DFT results

formula, case, theory, remark, result
a-InGaZnO4 obtained at a quenching rate of 3 K ps⁻¹, "O atom (neighbours Zn at 1.91 Å (which has 4 O), Zn at 1.93 Å (5 O), In at 2.10 Å (5 O); 3.64 Å from the defect) at an O vacancy holding one H (charge +1; as H on metal; the missing O was bonded to 2 In, 1 Ga and 1 Zn; nearest metals In at 2.1 Å, Zn at 2.2 Å, Ga at 2.2 Å, In at 2.8 Å and Ga at 3.3 Å)", r²SCAN ΔSCF, "not checked against measurements; a learned potential made the glass; includes a lasting rearrangement of the glass; without the cell's charged background, about 0.2 eV higher per unit of positive charge", core-level O 1s binding-energy shift (relative to its element's mean in the defect-free film) -1.18 eV
"hydroxylated α-cristobalite SiO2(101) (single silanols, 4.9 OH/nm²)", "reaction O-H* + AlMe2(OiPr) → O-AlMe2* + iPrOH (first ligand exchange), cell area 1.63 nm²", HSE06-D3(BJ)//r²SCAN+rVV10, not checked against measurements, "adsorption energy before reaction (negative if bound) -1.61 eV; reaction energy (from the separated reactants to the separated products) -0.86 eV; reaction energy (from the separated reactants to the separated products, at the best site found) -1.16 eV; reaction energy (from the separated reactants to the adsorbed products, before desorption) -2.17 eV; desorption energy of the gaseous product 1.31 eV"